Simulation summary

rhombohedral Al2 N1 P1 (space group R3m, #160), neutral V_{N} defect, cell size N_atoms = 28; PBEsol; mean outward shift of the defect site's first shell of neighbours 0.045 Å; largest shift of a host atom 0.570 Å